Simulation summary

At the PBE level, a (100) film of WGeSi (~8 Å thick, outermost Ge replaced by Pt) shows a density of states within about 0.2 eV of the Fermi energy of 0.737 states/eV per atom.

At the PBE level, the (11-20) surface of InGaSb2 in P3m1 (6.8 Å film) shows an ionisation energy of 4.89 eV.